Simulation summary

With r2SCAN+rVV10, we obtain for CsScCl4 (Pbcn) an energy above hull (E_hull) of 62 meV atom⁻¹, an atomisation energy per atom of 4.18 eV/atom and a density ρ of 2.48 g/cm3.
Calculations on MnBAsO (Pmc21) with r2SCAN yield a net spin moment of 0.00 μB per atom.
Calculations on WGaBaO₅ (C2/c, #15) with r2SCAN+U yield an avg. spin mag. moment per W (own + induced) of 1 μ_B.
Calculations on Ga₂Hg₃I₂ (P2/m, #10) with r2SCAN+rVV10 yield a wavelength of the dip in reflectivity of 500 nm and a reflectance at the dip minimum of 30 %.
Calculations on HfZnGa (Imma) with r2SCAN yield a magnitude of the Hf spin magnetic moment with spin-orbit coupling of 0.15 μ_B.
With r2SCAN+rVV10, we obtain for Ti₂MnTe₆ (C2/m, #12) a site-projected magnetic moment of Mn of 3.65 μ_B and a site-projected magnetic moment of Ti of 0.17 μ_B.
Calculations on Sc₄AuSe₃ (P2/c, #13) with r2SCAN yield a mean atomic volume of 20.8 Å3/atom.
Calculations on Pt₅Ge₂ (P4/mmm, #123) with r2SCAN yield a mean Bader effective charge Q_B of Pt of -0.33 e and a mean Bader effective charge Q_B of Ge of 0.82 e.
Calculations on ThRb₂Br₂Cl₄ (I4/mmm, #139) with r2SCAN+rVV10 yield a Br 4p-band center vs. VBM (occupied states) of -0.83 eV, a Cl 3p orbital occupancy per atom of 5.5 and a Cl 3p-band center vs. VBM (occupied states) of -1.37 eV.
With r2SCAN, we obtain for Ga₃Nb₂Ti₄C₃ (C2/c, #15) a Ti 3d orbital occupancy per atom of 2.8, a titanium 3d band centre (filled states only, Fermi level at zero) of -2.42 eV, a Nb 4d orbital occupancy per atom of 4.1, a niobium 4d band centre (filled states only, Fermi level at zero) of -3.07 eV, a Ga 4s orbital occupancy per atom of 1.2 and a gallium 4s band centre (filled states only, Fermi level at zero) of -6.09 eV.
With r2SCAN+rVV10, we obtain for C₁₁H₁₅CrN₂O₁₀ (C2/c, #15) a d_NN(H–O) of 0.99 Å, a d_NN(N–H) of 1.02 Å, a d_NN(H–C) of 1.08 Å, a d_NN(C–O) of 1.23 Å, a d_NN(N–C) of 1.34 Å and a d_NN(Cr–O) of 1.95 Å.
Calculations on AsO₂ (Pc, #7) with r2SCAN+rVV10 yield an effective hole mass for density of states calculations of 2.9 m₀, a valence-band effective DOS at 300 K of 1.2e+20 per cm³ and an energy separation ΔE to the next valence band of 0.00 eV.